Calculated properties

formula & space group & system & method & remark & result \\
\hline
MgF$_{2}$ (110) & - & reaction Mg* + F* + Zn(C2H5)2(g) → Mg(C2H5)* + ZnF(C2H5)(g) at a top Mg atom (originally bonded to 5 F), cell area 1.58 nm² & r2SCAN+rVV10 & not checked against measurements & reaction energy of the ligand's uptake 2.31 eV \\
substrate-free ultrathin HfO$_{2}$ film (polar orthorhombic Pmn21 parent phase, (011) orientation, 5 cation layers) & - & indexed on a 3.4 × 5.1 × 3.8 Å cell, at -1.5% biaxial strain, bare, faces named by its polarization as cut & one-shot HSE06 on r2SCAN+rVV10 orbitals and geometries & not checked against measurements; the film left that phase as it relaxed, and what it became depends on the search & excess energy per surface area (mean of both faces, relative to the equally strained crystal) 0.682 J/m²; energy relative to the bulk monoclinic (P21/c) phase without strain 336.8 meV per cation \\
amorphous ternary oxide containing indium and zinc in a mole ratio of 1 to 3 & - & O atom (neighbours Zn at 1.91 Å (which has 4 O), Zn at 1.93 Å (4 O), In at 2.08 Å (4 O); 2.58 Å from the defect) at an O vacancy holding two H (charge 0; as two H on metals; the missing O was bonded to 3 In and 1 Zn; nearest metals In at 1.7 Å, Zn at 2.3 Å, In at 2.4 Å, In at 2.7 Å and In at 3.6 Å) & HSE06 ΔSCF on r2SCAN geometries & not checked against measurements; a learned potential made the glass & core-level O 1s binding-energy shift (relative to its element's mean in the defect-free film) -1.02 eV \\
nickel & Fm$\bar{3}$m & tensile loading in the [111] direction, uniaxial stress state & RPBE & past the first instability in PBEsol & true tensile stress (at 15% tensile strain) 27.3 GPa; true tensile stress (at 17.5% tensile strain) 29.0 GPa; true tensile stress (at 20% tensile strain) 30.1 GPa; true tensile stress (at 22.5% tensile strain) 30.7 GPa; true tensile stress (at 25% tensile strain) 30.8 GPa; true tensile stress (at 27.5% tensile strain) 30.6 GPa \\
InGaZnO$_{4}$ (amorphous, low density, 5.24 g/cm³) & - & Ga atom (bonded to 4 O; 3.21 Å from the defect) at an O vacancy (charge +2; the missing O was bonded to 1 In and 2 Ga; nearest metals Ga at 2.0 Å, In at 2.6 Å, Zn at 2.8 Å, Ga at 2.8 Å and Ga at 3.2 Å) & HSE06 on r2SCAN geometries & such values missed their lab check; a learned potential made the glass; includes a lasting rearrangement of the glass & quadrupole coupling C_Q of ⁷¹Ga 8.5 MHz \\
Ir(111), with a quarter layer of O in fcc hollows (2×2) & - & surface O atom (bonded to 3 Ir, and to Ge of the adsorbate; 0.1 Å above the adsorbate-free surface's top heavy atom) beside intact adsorbed GeCl4, coverage 0.98 per nm² & r2SCAN on r2SCAN+rVV10 geometries & at best metastable, as a reacted form is lower & Bader charge of O (ground state) -1.02 e; Bader charge of O (with the core hole, counting its charge) -0.73 e \\
Σ11 (332)[1-10] symmetric tilt grain boundary in bcc Mo & - & 0 K tensile test along the boundary normal without Poisson contraction, 38-site bicrystal, smallest width 4.5 Å, boundary separation 13 Å, cutoff energy 450 eV, strain referenced to the pristine bicrystal length, tensile positive & RPBE & - & normal stress (at 14.25% strain) 24.8 GPa \\
MoS$_{2}$ monolayer & - & one impact of a neutral 25 eV Ne atom, incidence along the surface normal, impact parameters of 1.44 Å and 1.89 Å with respect to two first-layer S atoms, surface temperature 0 K, depth counted downward from the top host atom & r2SCAN molecular dynamics & one trajectory, not a mean & gain in potential energy (at 24.5 fs) 10.33 eV; gain in potential energy (at 31.2 fs) 13.13 eV; gain in potential energy (at 49.7 fs) 14.10 eV; gain in potential energy (at 95 fs) 18.05 eV; gain in potential energy (at 144.7 fs) 10.27 eV; gain in potential energy (at 169.7 fs) 11.65 eV \\
Ti(0001) with 3.4×10¹⁴ cm⁻² I adsorbed on the terrace & - & etch step *TiI + *I → TiI2(g) (the Ti is an adatom, and takes I from the terrace), cell area 1.19 nm² & r2SCAN+rVV10 & not checked against measurements; r2SCAN+rVV10's magnetism here may be an artefact; the open-shell product is less sure & reaction energy (to the separated products) 5.00 eV; desorption energy of the gaseous product (from its lowest adsorbed form found) 5.11 eV \\
clean InN(000-1)-2×2 with In adatoms & - & reaction AlCl3(g) → AlCl2* + Cl* (dissociative adsorption; AlCl2 goes to the N rest atom and Cl to the In adatom) at an adatom and the nearest rest atom (bare In and bare N), 1.30 nm² cell & r2SCAN+rVV10 & this method missed its lab check on barriers; the saddle may be that of another motion & activation barrier (from the adsorbed state) 0.74 eV; transition-state energy (relative to the separated reactants) -3.68 eV; reverse barrier 0.73 eV \\
Si on Ga's site with added H near the interface of Al2O3 on Al0.25Ga0.75N(0001) & - & 3.4 Å into the Al0.25Ga0.75N from interface 1, the Ga face, (0001), of Al0.25Ga0.75N against Al2O3 & HSE & one site in one model; the passivant doesn't stay bonded at the defect & net spin moment (charge state +2) 0.00 μB \\
gas-phase protolysis Mo(N(CH3)2)4 + CH3CH(CH3)OH → Mo(CH3CH(CH3)O)(N(CH3)2)3 + HN(CH3)2 & - & - & r2SCAN-D4//ωB97X-D3(BJ) & the same calculation in ωB97M-V missed its lab check on activation energies & activation enthalpy at 298 K (from separated reactants, singlet path) 4.0 kJ/mol \\
amorphous ternary oxide containing gallium and zinc in a mole ratio of 1 to 1 & - & O atom (bonded to 1 Ga and 2 Zn; 3.27 Å from the defect) at interstitial H (charge -1; as a hydroxyl; nearest metals Ga at 2.5 Å, Zn at 2.6 Å, Zn at 2.8 Å, Zn at 2.8 Å and Ga at 3.1 Å) & LAK on r2SCAN geometries & such values missed their lab check; a learned potential made the glass; metals trap two of the electrons; includes a lasting rearrangement of the glass & quadrupole coupling C_Q of ¹⁷O 4.11 MHz \\
polar o-phase (Pca21) Hf$_{0.5}$Zr$_{0.5}$O$_{2}$ (010) film with 6 layers of metal ions and vacuum on both sides & - & polar axis c, Hf and Zr in alternate planes, 2×1 cell, bare, doped with 1 La for Hf and 1 interstitial H per 53 Å² cell, dopants in the middle layers & one-shot HSE06 on r2SCAN+rVV10 orbitals and geometries & not checked against measurements; the doped film is only metastable; includes a lasting rearrangement of the host & solution energy (taking up hexagonal La2O3 and H2O and giving off monoclinic HfO2) -0.245 eV per La \\
reaction Pt(CH3)3(Cp)* → Pt(CH3)2(Cp)* + CH3* on Si-terminated PtSi(011) (axes b < a < c) precovered with 5.7 Cl per nm² & - & A = 1.58 nm² & rev-vdW-DF2 & this method missed its lab check on clean surfaces' barriers; the surface itself rearranges & activation barrier from the adsorbed reactant 1.02 eV; energy of the transition state relative to the gas-phase reactant 0.60 eV \\
a Ga dangling bond (backed by three N) near the interface of SiO2 on the polar faces of Al0.25Ga0.75N & - & 0.6 Å into the Al0.25Ga0.75N from interface 1, the metal face, (0001), of Al0.25Ga0.75N against SiO2, total charge 0, reaction: among the atoms of Ga• + H2O, a step that breaks Ga-O and O-H and forms Al-O, Ga-H, Ga-O and Ga-O & HISS & one path at one site in one model; a more direct path may be much lower; an end point may not be fully relaxed; may include a change elsewhere in the stack; more than one step, with one saddle converged; no saddle lies above both ends; not checked against measurements & energy of the transition state relative to the neutral dangling bond alone and H2O in the gas 0.41 eV \\
(101) face of alpha-cristobalite SiO$_{2}$ carrying 4.9 hydroxyls per square nanometre as single silanols & - & C atom (in C9H22N3, which has no bond to the surface; bonded to 3 H and N; one of 2 alike) of reacted N,N'-diisopropyl-N'',N''-dimethylguanidine (turned into C9H22N3 (with H from the slab, with no bond to the surface)), adsorbate coverage of 0.61 per nm² & PBEsol ΔSCF on r2SCAN+rVV10 geometries & not checked against measurements; other products may be lower & core-level C 1s binding-energy shift (relative to C bonded to 3 H and N in gaseous Hguan, a mean over 2 such atoms) 0.47 eV \\
the reaction CHNC(CH3)NC* → CH3C(N)NC* + CH* on Al/Ru-terminated RuAl(110) & - & - & RPBE//rev-vdW-DF2 & not checked against measurements & reaction energy (each species adsorbed separately) -0.18 eV \\
organosilicate glass (SiCOH) with 25% of its bridges as Si-CH$_{2}$-Si (Si$_{32}$C$_{16}$O$_{48}$H$_{32}$ model) & - & one HF molecule, at one cell's bottleneck, in a ring of 11 Si, 5 C and 6 O atoms, centred 1.52 Å from the nearest atom of the undisturbed glass, closest contact F to H 2.17 Å & r2SCAN+rVV10 & the glass is a bond-switching model & length of the hop over the barrier 1.5 Å; largest net move of an atom of the glass in the hop over the barrier 0.8 Å; barrier of that single hop from its shallower side (at coarser settings) 0.16 eV; barrier of that single hop from its deeper side (at coarser settings) 0.29 eV \\
bare NiSi(010), in the setting Pnma, whose b is the shortest axis & - & reacted NbCl5 (split into Cl3Nb (on Ni and Si), Cl (on Si) and Cl (on Ni and Si)), coverage 0.89 per nm² & r2SCAN on r2SCAN+rVV10 geometries & the thin slab distorts; the surface is metastable, as it has a lower form; other products may be lower & work function with the adsorbate 5.22 eV \\
ruthenium monosilicide & Pm$\bar{3}$m & iodine trapped by the ruthenium vacancy, I neighboring 8 Si and 6 Ru, vacancy creation included, reference states: I2(g) for added I, elemental ruthenium for removed Ru & PBEsol on rescaled r2SCAN geometries & not checked against measurements & solution energy (without zero-point energy) 8.22 eV; solution energy (with zero-point energy from r2SCAN) 8.24 eV \\
sapphire (aluminum oxide) & - & Ga–Ga complex (Ga$_{Al}$–Ga$_{Al}$), charge 0, atom: Ga with 6 O at 1.90 to 2.05 Å, part of the defect & r2SCAN ΔSCF & such values missed their lab check, which had only other elements & core-level Ga 2p binding-energy shift (relative to Ga on Al's site at charge 0) -0.06 eV; initial-state part of the Ga 2p shift (relative to Ga on Al's site at charge 0) -0.06 eV; final-state (screening) part of the Ga 2p shift (relative to Ga on Al's site at charge 0) 0.00 eV \\
fluorinated (110) face of rutile-phase SnO$_{2}$ carrying 9.3 fluorine atoms per square nanometer & - & reaction Sn* + 4 F* + 2 HI(g) → Sn vacancy + SnF2I2(g) + 2 HF(g) at a top Sn atom (originally bonded to 5 O and 1 F), cell area 1.29 nm² & HSE06-D3(BJ)//r2SCAN+rVV10 & r2SCAN+rVV10 missed its lab check on which materials etch; sensitive to the slab's thickness & overall reaction energy per atom removed 4.10 eV \\
reaction of the OH⁻ anion with Si(OH)F$_{2}$–OSiH$_{3}$ (model compound for SiO$_{2}$) that cleaves the Si–O linkage in water & - & 2 additional explicit water molecules, 1 M etchant, associative mechanism & PBE0-D3(BJ)/SMD//B3LYP-D4 & this method missed its lab check & Gibbs energy of the reactant complex relative to the separated reactants (25 °C) -48.1 kJ/mol; Gibbs energy of the first transition state relative to the separated reactants (Si-O forms and 2 H transfers, 25 °C) 5.4 kJ/mol; Gibbs energy of the intermediate relative to the separated reactants (adduct, 25 °C) -60.4 kJ/mol; Gibbs energy of the second transition state relative to the separated reactants (Si-O breaks, 25 °C) -12.3 kJ/mol; Gibbs energy of the product complex relative to the separated reactants (25 °C) -50.4 kJ/mol \\
CaCuSn & Imm2 & setting with a shortest and b longest & r²SCAN & - & lattice constant a 4.575 Å; lattice constant b 22.115 Å; lattice constant c 7.877 Å \\
hexagonal lanthana & P$\bar{3}$m1 & La-site Co (Co$_{La}$), charge +2, spin 3, about Cs symmetry, nucleus: O with 1 Co at 1.79 Å and 3 La at 2.61 to 2.77 Å, 1.79 Å from the atom with the most spin & PBEsol on HSE06 geometries & a lower, rearranged state exists; not a gapped ground state in this method & isotropic ¹⁷O hyperfine coupling a -7.99 MHz; axial ¹⁷O hyperfine coupling b (A∥ = a + 2b) 1.46 MHz; quadrupole coupling eQVzz/h of ¹⁷O 1.98 MHz; net spin on the atom (in its Voronoi cell) 0.470 electrons \\
ordered Ga$_{0.25}$Al$_{0.75}$P & P$\bar{4}$3m & Al-site Ca (Ca$_{Al}$), ordered phase of the alloy & DD-RSH-CAM & not converged with the cell's size; a lower state may be missing; this method missed its lab check on levels & emission width at 300 K (electron capture at charge 0) 0.30 eV \\
titanium monosilicide & Pnma & I interstitial (I$_{i}$), lowest-energy site, I kicks out Si and occupies its site, I coordinated by 7 Ti and 4 Si, host Si displaced off-lattice & r²SCAN & - & vibrational energy ħω of I in the fixed host (lowest of three modes) 19 meV; vibrational energy ħω of I in the fixed host (middle of three modes) 21 meV; vibrational energy ħω of I in the fixed host (highest of three modes) 22 meV \\
cubic diamond (carbon) & - & Be–Sn complex (Be$_{C}$–Sn$_{C}$), most stable configuration of each charge state & r²SCAN & - & lowest principal value of the elastic dipole (positive if it expands the crystal) (charge 0) 23.1 eV; middle principal value of the elastic dipole (positive if it expands the crystal) (charge 0) 56.7 eV; highest principal value of the elastic dipole (positive if it expands the crystal) (charge 0) 56.7 eV \\
ordered AlSb$_{0.75}$As$_{0.25}$ & P$\bar{4}$3m & Al-site Cu (Cu$_{Al}$), ordered alloy, chemical potentials referenced to the elemental phases & r2SCAN+rVV10 with HSE06 band edges + a polaron self-interaction correction & not checked against measurements & formation energy with Fermi level in mid gap 1.79 eV; most stable charge with Fermi level in mid gap -1 e \\
amorphous ternary oxide containing indium and gallium in a mole ratio of 1 to 2 & - & O vacancy holding one H (charge 0; as H on metal; the missing O was bonded to 4 In; nearest metals In at 2.0 Å, In at 2.3 Å, In at 2.4 Å, Ga at 3.4 Å and Ga at 3.6 Å) & r²SCAN & not checked against measurements; a learned potential made the glass; it may ionize in a larger cell; this form is never the stable one in HSE06 & standard deviation of the whole ESR pattern from In, Ga and H hyperfine splittings 322.8 mT; standard deviation of the whole ESR pattern from In, Ga and H hyperfine splittings (without the nucleus that adds most) 73.4 mT; participation ratio of the spin (as a share of a cell of about 180 atoms) 0.151 \\
CHCHCHCHCCH* fragmentation step giving CHCHCHCH* + CHC* on a HfN(100) slab with an Hf/N mixed termination & - & - & rev-vdW-DF2 & a much lower path may exist & C-C distance in the transition state (breaking bond) 2.08 Å; magnitude of the transition state's imaginary frequency (rigid slab) 205 cm-1; net Bader charge on the adsorbate in the transition state -2.32 e; zero-point correction to the forward barrier -0.07 eV \\